First-principles data

clean (101) surface of anatase TiO<sub>2</sub>, reaction Ti* + 2 GaCl3(g) → [2 Ga in Ti's place, with 2 Cl adsorbed]* + TiCl4(g) at a top Ti atom (originally bonded to 5 O), 1.55 nm² cell; RPBE//r²SCAN+rVV10 (remark: not checked against measurements); reaction energy of the conversion: 0.26 eV
surface-hydroxylated bixbyite-structured In<sub>2</sub>O<sub>3</sub>(111) bearing 3.4 bridge-bonded OH per nm², Ga atom (in C2H6GaO; bonded to O and C, and to 2 O of the surface) of the adsorbed product of the step O-GaEt2* + H2O → O-GaEt(OH)* + C2H6 (earlier: GaEt3 binds at O-H and loses Et as C2H6), coverage 0.56 per nm²; r²SCAN on r²SCAN+rVV10 geometries (remark: the product may have lower forms); Bader charge of Ga (ground state): 1.65 e; Bader charge of Ga (with the core hole, counting its charge): 2.00 e; adsorbate's gain of Bader electrons with the core hole (which overstates the charge transfer): 0.30
reaction CH2C* → CH2* + C* on Al-terminated D023-ZrAl3(110); optB88-vdW//rev-vdW-DF2 (remark: not checked against measurements); reaction energy (each species adsorbed separately): 0.02 eV
alpha-cristobalite SiO<sub>2</sub> (101) surface carrying 4.9 × 10¹⁴ single silanols/cm², band of the Hf-O stretch of OH bonded to Hf (mixed with the bend of OH bonded to Hf; one mode per cell) at the reacting site after the step Hf-O-H* + SiMe3(NMe2) → Hf-O-SiMe3* + HNMe2 (earlier: HfCl4 binds at O-H and loses Cl as HCl, then H2O replaces the grafted group's Cl with OH, releasing HCl (three times)), 1.6 nm² cell; PBEsol (remark: not checked against measurements; another conformer than in r2SCAN+rVV10; a dipole slope is far from the other methods'; the product may have lower forms); infrared intensity (per cell, field normal to the surface): 0.0 km/mol
single Bi atom inserted into an amorphous SiN:H network with 20 at.% H, charge 0, mean over cells' lowest sites; r²SCAN+rVV10 on r²SCAN geometries (remark: not checked against measurements; the glass is a bond-switching model); solution energy (against bulk Bi): 1.77 eV; solution energy (against a free Bi atom): -0.77 eV
aqueous cleavage of the Si-Ge bond of Si(OH)2-Ge on an edge of a ten-atom cage cut from silicon and capped with H, as on a (100) face, with Si elsewhere (a cluster model of SiGe) by HF, 3 further explicit waters, etchant at 1 mol/L, associative path; PBE0-D3(BJ)/SMD//B3LYP-D4 (remark: this method missed its lab check; the change with temperature is unreliable; ωB97M-V's barriers for Ge and SiGe are far above those from measured etch rates); log10 of the Eyring rate per bond in s⁻¹ (80 °C, 1 mol/L of etchant): 3.4
monoclinic hafnium dioxide (space group No. 14), Si–W defect pair (Si<sub>Hf</sub>–W<sub>Hf</sub>), net spin 1 μB at charge -1 and 2 μB at charge -2, in a metastable form at charge -2; HSE06 (remark: may be a broken-symmetry spin state); mass-weighted displacement ΔQ between the charge states (-1/-2): 1.88 amu^½ Å; largest displacement of an atom between the charge states (-1/-2): 0.13 Å
B1 magnesia, Na–Na defect pair (Na<sub>Mg</sub>–Na<sub>Mg</sub>), charge -1, spin 1/2, about C2v symmetry, nucleus: Mg with 6 O at 2.09 to 2.11 Å, 3.43 Å from the atom with the most spin, mean of 2 alike; DD-PBE0 on HSE06 geometries (remark: HSE06, which gave the structure, may spread the hole too far; the isotropic part lacks core polarization); isotropic ²⁵Mg hyperfine coupling a: 0.46 MHz; axial ²⁵Mg hyperfine coupling b (A∥ = a + 2b): -0.11 MHz
wurtzite gallium(III) nitride, As–Mn defect pair (As<sub>N</sub>–Mn<sub>Ga</sub>), charge 0, spin 2, about C3v symmetry, nucleus: Mn with 3 N at 1.99 to 2.00 Å and 1 As at 2.31 Å, part of the defect and with the most spin; HSE06; net spin on the atom (in its Voronoi cell): 3.965 electrons; net s spin on the atom (in its PAW sphere): 0.029 electrons; net p spin on the atom (in its PAW sphere): 0.056 electrons; net d spin on the atom (in its PAW sphere): 3.780 electrons
aqueous oxidation of the Si-H bond of Si(CH3)3-H (a cluster model of hydrogen-rich SiC or SiCO) by HO2⁻, 3 further explicit waters, etchant at 1 mol/L, an alternative to the lowest path found, one-step oxidation; r²SCAN-D4/SMD//B3LYP-D4 (remark: this method missed its lab check); Gibbs energy barrier at 25 °C (largest rise from the reactants or any minimum reached first): 73.7 kJ/mol
lone W adatom on 1.5% biaxially compressed Al(111); transition-state theory on RPBE (remark: not checked against measurements; the adatom is metastable, as it's lower once it enters or rearranges the surface; the prefactor is assumed, and may be tenfold off); rate per path of exchange with a surface atom (25 °C): 58000 s⁻¹; rate per path of exchange with a surface atom (100 °C): 3e+06 s⁻¹; rate per path of exchange with a surface atom (250 °C): 2.9e+08 s⁻¹; rate per path of exchange with a surface atom (400 °C): 3.9e+09 s⁻¹
a-Al<sub>2</sub>O<sub>3</sub> with OH coverage of 7.2 nm⁻², Cl atom (bonded to Mo) of intact adsorbed MoCl5, coverage 0.90 per nm²; r²SCAN ΔSCF on r²SCAN+rVV10 geometries (remark: not checked against measurements; one small patch, and a learned potential made the glass; the surface is metastable, as it has a lower form); initial-state part of the Cl 2p3/2 shift (relative to Cl bonded to H in gaseous HCl): 0.15 eV
Si(111), with one H on each top Si atom, etch step (*Si)2SiBr2 → the surface without it + SiBr2(g) (SiBr2 leaving; once the site has reacted with 1 HBr), 1.15 nm² cell; r²SCAN+rVV10; change in the cell's outward dipole (after the step, with any gaseous product gone, from the surface before the step): 0.19 e Å
amorphous In-Ga-Zn-O (In:Ga:Zn = 4:1:1), In atom (bonded to 6 O; 3.75 Å from the defect) at an O vacancy (charge 0; the missing O was bonded to 3 In and 2 Zn; nearest metals In at 1.5 Å, In at 2.3 Å, In at 2.4 Å, Zn at 2.4 Å and Zn at 2.5 Å); LAK on r²SCAN geometries (remark: such values missed their lab check, which had only other elements; a learned potential made the glass); quadrupole coupling C_Q of ¹¹⁵In: 136 MHz
hexagonal lanthanum(III) oxide, Ge incorporated on the La sublattice (Ge<sub>La</sub>), net spin 1 μB at charge -2 and 0 μB at charge -3; DD-r²SCAN (remark: one charge is never the lowest (negative U); it has rearranged away from the named sites; such values missed their lab check); relaxation energy (charge -2, from the geometry of charge -3): 0.91 eV; Huang Rhys factor (charge -2, from the geometry of charge -3): 36; effective phonon energy (charge -2, along the -2/-3 configuration coordinate): 19 meV; relaxation energy (charge -3, from the geometry of charge -2): 0.97 eV; Huang Rhys factor (charge -3, from the geometry of charge -2): 36; effective phonon energy (charge -3, along the -2/-3 configuration coordinate): 21 meV
amorphous InGaZnO4 (cooled at 270 K/ps), O atom (bonded to 3 Ga; 3.56 Å from the defect) at an O vacancy with one H 2.7 Å away (charge -1; as H on metal; the missing O was bonded to 1 In, 1 Ga and 1 Zn; the metals nearest to the vacant site are In at 1.3 Å, Ga at 1.6 Å, Zn at 2.7 Å, In at 3.1 Å and Ga at 3.4 Å); LAK on r²SCAN geometries (remark: such values missed their lab check; a learned potential made the glass; metals trap two of the electrons, and in HSE06 such forms are almost never as stable as charge +1); quadrupole coupling C_Q of ¹⁷O: 5.87 MHz